Computed values

Ge-doped GaAs (2×10¹³ cm⁻³) under +0.48% strain by effective-mass theory with HSE06 parameters and dopant level (remark: the next with an even envelope) → level spacing ΔE (ground to next level) 20.4 meV
InP with 1×10¹⁵ cm⁻³ Cd at +0.53% strain by VASP (PBEsol) (remark: the next with an even envelope) → level spacing ΔE (ground to next level) 21.8 meV